Formula & Symmetry & Functional & Result \\
\hline
rhombohedral Ca₂Pd₃Cu intermetallic & R3̄m & r²SCAN & bulk modulus 98 GPa \\
monoclinic C₁₆H₁₃BrN₂O₃ & Cc & r²SCAN+rVV10 & mh* along b 3.6 m0 \\